DFT results

Q: What does r2SCAN give for ZrPt6In [P4/mmm]?
A: The interband ε_2 averaged over 800–2500 nm is 28.

Task: estimate the r2SCAN result for tetragonal Mn1 Ni1 P2 Sr1 [I-4m2, #119].
Answer: interband ε_2 averaged over 800–2500 nm 15

Task: estimate the r2SCAN result for CaLa4Sn15 [P4/mmm].
Answer: interband ε_2 averaged over 800–2500 nm 50

Q: What does r2SCAN give for Ca2IrGa12 [P4/mmm]?
A: The interband ε_2 averaged over 800–2500 nm is 35.

Task: estimate the r2SCAN result for rhombohedral Bi2 Mg2 Pd3 [R3m, #160].
Answer: interband ε_2 averaged over 800–2500 nm 18

Task: estimate the r2SCAN result for Sc2AlSi [Amm2].
Answer: interband ε_2 averaged over 800–2500 nm 23

Q: What does r2SCAN give for orthorhombic Ir4 Sc4 Y3 [Immm, #71]?
A: The interband ε_2 averaged over 800–2500 nm is 35.

Q: What does r2SCAN give for monoclinic Cu1 Rh2 Zn1 [Cm, #8]?
A: The interband ε_2 averaged over 800–2500 nm is 52.

Task: estimate the r2SCAN result for hexagonal P4 Rh6 Y1 [P-6, #174].
Answer: interband ε_2 averaged over 800–2500 nm 26

Q: What does r2SCAN give for tetragonal In1 Pt3 [I4/mmm, #139]?
A: The interband ε_2 averaged over 800–2500 nm is 51.

Q: What does r2SCAN give for orthorhombic In1 Pt2 Sc2 [Immm, #71]?
A: The interband ε_2 averaged over 800–2500 nm is 27.

Q: What does r2SCAN give for tetragonal Al1 Mn3 Ti2 [P4/mmm, #123]?
A: The interband ε_2 averaged over 800–2500 nm is 33.